DFT results

Compound & Space group & System & Functional & Mean distance to the nearest neighbour [Å] & Height between the outermost atoms [Å] & Mean spacing of the layers [Å] \\
\hline
CrSeI & Pmmn & sheet, 3 layers & r²SCAN+rVV10 & 2.592 & 23.42 & 8.697 \\